CeNi2Al5 (space group Immm) by r2SCAN => density 4.90 g/cm³, energy above competing phases -23 meV/atom, cohesive energy 4.52 eV/atom, states at Fermi level 0.40 per eV per atom
cobalt ditelluride (space group P-3m1) by r2SCAN+rVV10 => density 7.72 g/cm³, energy above competing phases 22 meV/atom, cohesive energy 3.47 eV/atom, states at Fermi level 0.45 per eV per atom; vs experiment: CoTe2 (marcasite, Pnnm): density 8 g/cm³ (from X-ray cell), cohesive energy 3.1 eV per atom (atomization enthalpy at 298 K, emf cell)
CdZr(AsO₄)₂ (space group I-4m2) by r2SCAN+rVV10 => density 5.49 g/cm³, energy above competing phases 22 meV/atom, cohesive energy 5.05 eV/atom
PbTiO3 (space group Amm2) by r2SCAN => density 7.98 g/cm³, energy above competing phases 10 meV/atom, cohesive energy 5.74 eV/atom; vs experiment: PbTiO3 (P4mm): density 7.9 g/cm³ (single crystal)
zirconium titanium indium nitride ZrTiInN (space group P6₃mc) by HSE06 => density 7.09 g/cm³, energy above competing phases 31 meV/atom
Mg₁₆Cr₇SbN₂₄ (space group Pm) by r2SCAN => density 3.50 g/cm³, energy above competing phases 39 meV/atom, cohesive energy 4.33 eV/atom
ordered Ga₀.₅Al₀.₅N (space group P3m1) by r2SCAN+rVV10 => density 4.77 g/cm³, energy above competing phases 8 meV/atom, cohesive energy 5.28 eV/atom
lanthanum bismuth telluride La₄BiTe₃ (space group I4/mmm) by r2SCAN+rVV10 => density 6.93 g/cm³, energy above competing phases 0 meV/atom, cohesive energy 5.09 eV/atom, states at Fermi level 0.57 per eV per atom
ordered Hf₀.₁₂₅Zr₀.₈₇₅O₂ (space group P1) by r2SCAN => density 6.54 g/cm³, energy above competing phases 17 meV/atom, cohesive energy 7.55 eV/atom
yttrium rhodium beryllium germanide Y₂Rh₈BeGe₁₂ (space group P-42m), spin-paired calculation by r2SCAN => density 7.77 g/cm³, cohesive energy 4.89 eV/atom, states at Fermi level 0.386 per eV per atom
AgBrF₅ (space group P-1) by r2SCAN+D4 => density 4.23 g/cm³, energy above competing phases 22 meV/atom
Zr₁₆BeBC₈O₆ (space group P2/m), spin-paired calculation by r2SCAN => density 6.70 g/cm³, cohesive energy 7.21 eV/atom, states at Fermi level 0.299 per eV per atom
cesium osmiamate (space group Pnma) by r2SCAN => density 5.16 g/cm³, energy above competing phases 112 meV/atom, cohesive energy 4.76 eV/atom
ordered Hf₀.₇₅Ti₀.₂₅O₂ (space group P-1) by r2SCAN => density 8.84 g/cm³, energy above competing phases 27 meV/atom, cohesive energy 7.53 eV/atom
strontium pyroantimonate weberite by r2SCAN => density 5.87 g/cm³, energy above competing phases -52 meV/atom, cohesive energy 4.93 eV/atom
titanium zinc nitride Ti₂ZnN (space group Cmcm) by r2SCAN => density 5.78 g/cm³, energy above competing phases -8 meV/atom, cohesive energy 5.08 eV/atom, states at Fermi level 0.52 per eV per atom
strontium gallium aluminum sulfide SrGaAlS₄ (space group P4/nbm) by r2SCAN => density 3.11 g/cm³, energy above competing phases 21 meV/atom, cohesive energy 4.38 eV/atom
cadmium bismuth antimonide CdBiSb (space group P1) by r2SCAN => density 7.86 g/cm³, energy above competing phases 121 meV/atom, cohesive energy 1.92 eV/atom, states at Fermi level 0.24 per eV per atom
Y4BSe3 (space group R-3m) by r2SCAN => density 5.44 g/cm³, energy above competing phases 121 meV/atom, states at Fermi level 0.51 per eV per atom
intermetallic LiCdBi (space group Pnma), spin-paired calculation by r2SCAN+rVV10 => density 7.22 g/cm³, cohesive energy 2.10 eV/atom, states at Fermi level 0.037 per eV per atom
Sc8Ti9WB36 (space group R-3m) by PBEsol => density 4.69 g/cm³, energy above competing phases 2 meV/atom, states at Fermi level 0.21 per eV per atom
ScNi12Sn3 (space group P4/mmm) by r2SCAN => density 9.18 g/cm³, energy above competing phases 26 meV/atom, cohesive energy 4.51 eV/atom, states at Fermi level 0.57 per eV per atom
bismuth ruthenium oxide Bi₅Ru₂O₁₂ (space group C2/m) by r2SCAN => density 8.73 g/cm³, energy above competing phases 22 meV/atom, cohesive energy 4.29 eV/atom
ordered Mg₀.₅Cd₀.₅Se (space group Pna2₁) by r2SCAN => density 4.44 g/cm³, energy above competing phases 2 meV/atom, cohesive energy 3.08 eV/atom